Compound  Symmetry  System  Theory  Volume per atom [Å³/atom]
TaNb$_{3}$O$_{8}$  C2/m  at 5 GPa  MACE-MPA-0 (machine-learned potential)  11.9